DFT results

We ran PBEsol+DMFT on ordered Na0.5Li0.5VS2 (P-3m1) and found that its largest lasting moment of a d shell in the paramagnet is 0.041 μB and its largest instantaneous moment of a d shell is 1.823 μB.
We ran PBEsol+DMFT on Sr2CuO2F2 (I4/mmm) and found that its largest lasting moment of a d shell in the paramagnet is 0.776 μB and its largest instantaneous moment of a d shell is 0.908 μB.
When BaRh2O6 (P-31m) (same cell size and shape as CaRh2O6) is calculated with PBEsol+DMFT, the largest lasting moment of a d shell in the paramagnet is 0.124 μB, the largest instantaneous moment of a d shell is 1.443 μB and the mass enhancement of the quasiparticles is 1.110.
We ran PBEsol+DMFT on TiTa2Mn3 (P4/mmm) and found that its largest lasting moment of a d shell in the paramagnet is 0.244 μB, its largest instantaneous moment of a d shell is 1.842 μB and its mass enhancement of the quasiparticles is 1.323.